With DFT-PBEsol, we obtain for the (110) face of B20 chromium monogermanide (P2₁3) a workfunction of 4.8 eV.
Calculations on the (11-20) surface of Ir7Sn4B3 (P63/m) with DFT (r2SCAN) yield a workfunction of 4.7 eV.
With DFT (r2SCAN), we obtain for the (101̄0) face of hexagonal tantalum disilicide a workfunction of 4.0 eV. Experimentally, TaSi2 (P6222) has a work function of 4.71 eV (298 K).
With DFT (r2SCAN), we obtain for the (101̄1) face of SrCu₃Si₂ (P6/mmm) a workfunction of 3.3 eV.
With DFT (LDA), we obtain for the (211) face of La₂Rh₂Cd (P4/mbm) a workfunction of 3.4 eV.
Calculations on the (110) face of gamma-brass (Cu₅Zn₈) with DFT (r2SCAN) yield a workfunction of 4.7 eV.
Calculations on the (100) face of Sc₂Ir₃Al (Cmmm) with DFT (r2SCAN) yield a workfunction of 4.4 eV.
With DFT (r2SCAN), we obtain for the (101) face of Ta₄ZnB (P4/nbm) a workfunction of 4.1 eV.
With r2SCAN+rVV10, we obtain for the (100) surface of YbNiSb (F-43m) a workfunction of 3.8 eV.
With DFT (r2SCAN), we obtain for the (110) face of TiZn₂Al (P4/mmm) a workfunction of 4.2 eV.
Calculations on the (001) face of Ag₄Zn₃Al₂ (P1̄) with r2SCAN+rVV10 yield a workfunction of 4.6 eV.
Calculations on the (101) surface of HfTi5N5 (C2/m) with DFT (r2SCAN) yield a workfunction of 2.8 eV.
With DFT (r2SCAN), we obtain for the (100) face of Y₃Au₄Al₇ (Immm) a workfunction of 4.2 eV.
With DFT (LDA), we obtain for the (010) face of LaPdIn₂ (Cmcm) a workfunction of 3.3 eV.
With DFT (r2SCAN), we obtain for the (111) surface of Ba2AgTe4 (P-4m2) a workfunction of 4.6 eV.
With r2SCAN+rVV10, we obtain for the (0001) surface of TlBi2Te4 (R-3m) a workfunction of 5.4 eV.